Si in Fd-3m, no. 227, Si-site Mn at a full 60° dislocation, Burgers vector 1/2⟨110⟩, line along ⟨110⟩, glide plane (111), core structure: glide set, with a 5/7 ring and its core atoms paired along the line, one defect per 15.4 Å of line | r2SCAN meta-GGA (remark: this method missed its lab check) | binding energy to the dislocation (positive if they attract, charge +1) 1.42 eV | binding energy to the dislocation (positive if they attract, charge -1) 1.22 eV
InP in F-43m, no. 216, lithium interstitial at the In-core 90-degree Shockley partial, Burgers vector 1/6⟨112⟩, line along ⟨110⟩, glide plane (111), core structure: glide set, with the double-period reconstruction, one defect per 16.7 Å of line | HSE06 on r²SCAN geometries (remark: the same calculation in r2SCAN missed its lab check in Si; includes the potential of a charged line, which depends on the cell) | binding energy to the dislocation (positive if they attract, Fermi level 0.82 eV above the valence band) 0.37 eV | binding energy to the dislocation (positive if they attract, Fermi level 1.35 eV above the valence band) 0.37 eV
GaP in F-43m, interstitial H at the P core of the 30° Shockley partial, Burgers vector 1/6⟨112⟩, line along ⟨110⟩, glide plane (111), core structure: glide set, with its core atoms paired along the line, one defect per 15.4 Å of line | dielectric-dependent r²SCAN hybrid on r²SCAN geometries (remark: the same calculation in r2SCAN missed its lab check in Si; includes the potential of a charged line, which depends on the cell) | binding energy to the dislocation (positive if they attract, Fermi level at mid-gap, charge -1 at the core and +1 in the bulk) 1.93 eV
GaAs in F-43m, no. 216, interstitial Ni at the full screw dislocation core, Burgers vector 1/2⟨110⟩, line along ⟨110⟩, core structure: glide set, reconstructed with a double period, one defect per 16.0 Å of line | dielectric-dependent r²SCAN hybrid on r²SCAN geometries (remark: the same calculation in r2SCAN missed its lab check in Si) | binding energy to the dislocation (positive if they attract, charge 0) 1.16 eV
SiC in F-43m, interstitial Na at the C core of the 30° Shockley partial, Burgers vector 1/6⟨112⟩, line along ⟨110⟩, glide plane (111), core structure: glide set, with its core atoms paired along the line, one defect per 12.3 Å of line | r2SCAN meta-GGA (remark: this method missed its lab check in Si) | binding energy to the dislocation (positive if they attract, Fermi level 0.49 eV above the valence band) 4.49 eV | binding energy to the dislocation (positive if they attract, Fermi level 1.72 eV above the valence band) 4.51 eV